Computed values

With DFT (r2SCAN), we obtain for L21 Ru<sub>2</sub>NbGa a mass density of 10.38 g/cm3, a formation energy ΔE<sub>cp</sub> relative to the most competing phases of -202 meV atom⁻¹, an atomization energy per atom of 6.04 eV per atom and an electronic DOS g(E<sub>F</sub>) of 0.044 per eV per atom. With DFT (PBE), we obtain for rhombohedral La<sub>4</sub>Mn<sub>2</sub>P<sub>2</sub>O<sub>5</sub> in No. 166 a mass density of 5.86 g/cm3, a formation energy ΔE<sub>cp</sub> relative to the most competing phases of 49 meV atom⁻¹ and an atomization energy per atom of 6.09 eV per atom. With DFT (r2SCAN), we obtain for triclinic Cs<sub>2</sub>P<sub>4</sub>O<sub>11</sub> in No. 1 a mass density of 3.02 g/cm3 and an atomization energy per atom of 5.04 eV per atom. With DFT (r2SCAN), we obtain for orthorhombic GdOsB<sub>4</sub> in No. 55 a mass density of 10.45 g/cm3, a formation energy ΔE<sub>cp</sub> relative to the most competing phases of -33 meV atom⁻¹, an atomization energy per atom of 6.75 eV per atom and an electronic DOS g(E<sub>F</sub>) of 0.14 per eV per atom. With r2SCAN+rVV10, we obtain for trigonal RbGd<sub>3</sub>N<sub>2</sub>F<sub>4</sub> in No. 164 a mass density of 6.91 g/cm3, a formation energy ΔE<sub>cp</sub> relative to the most competing phases of 150 meV atom⁻¹ and an atomization energy per atom of 5.68 eV per atom. With DFT (r2SCAN), we obtain for monoclinic potassium germanium chloride in No. 11 a mass density of 2.49 g/cm3, a formation energy ΔE<sub>cp</sub> relative to the most competing phases of -41 meV atom⁻¹ and an atomization energy per atom of 3.22 eV per atom. With DFT (r2SCAN), we obtain for tetragonal PdPb<sub>7</sub> in No. 87 a mass density of 11.05 g/cm3, an atomization energy per atom of 3.05 eV per atom and an electronic DOS g(E<sub>F</sub>) of 0.445 per eV per atom. With DFT (r2SCAN), we obtain for tetragonal Ba<sub>2</sub>ReTcO<sub>6</sub> in No. 123 a mass density of 8.27 g/cm3 and an atomization energy per atom of 5.86 eV per atom. Calculations on triclinic C<sub>3</sub>PO<sub>2</sub> in No. 1 with DFT (r2SCAN) yield a mass density of 2.26 g/cm3, a formation energy ΔE<sub>cp</sub> relative to the most competing phases of 68 meV atom⁻¹ and an atomization energy per atom of 6.24 eV per atom. Calculations on rhombohedral MgTi(BO<sub>3</sub>)<sub>2</sub> in No. 148 with DFT (PBE) yield a mass density of 3.35 g/cm3 and an atomization energy per atom of 6.47 eV per atom. Calculations on GdTeBr in Pmmn with r2SCAN+D3 yield a mass density of 5.68 g/cm3 and a formation energy ΔE<sub>cp</sub> relative to the most competing phases of 26 meV atom⁻¹. Calculations on orthorhombic ordered Zr<sub>1.5</sub>Ti<sub>0.5</sub>As in No. 31 with DFT (r2SCAN) yield a mass density of 6.91 g/cm3, an atomization energy per atom of 5.64 eV per atom and an electronic DOS g(E<sub>F</sub>) of 0.524 per eV per atom. Calculations on orthorhombic CoAsO<sub>4</sub> in No. 74 with r2SCAN+U yield a mass density of 5.11 g/cm3 and a formation energy ΔE<sub>cp</sub> relative to the most competing phases of 112 meV atom⁻¹. With DFT (r2SCAN), we obtain for tetragonal Fe<sub>3</sub>BeSi<sub>3</sub> in No. 107 a mass density of 6.28 g/cm3, a formation energy ΔE<sub>cp</sub> relative to the most competing phases of 17 meV atom⁻¹, an atomization energy per atom of 4.80 eV per atom and an electronic DOS g(E<sub>F</sub>) of 0.10 per eV per atom. With r2SCAN+rVV10, we obtain for tetragonal Hf<sub>9</sub>Os<sub>7</sub>Hg<sub>2</sub>Sb<sub>2</sub> in No. 99 a mass density of 15.62 g/cm3, an atomization energy per atom of 6.93 eV per atom and an electronic DOS g(E<sub>F</sub>) of 0.305 per eV per atom. Calculations on rhombohedral Li<sub>4</sub>SrP<sub>2</sub> in No. 166 with LAK yield a mass density of 2.36 g/cm3.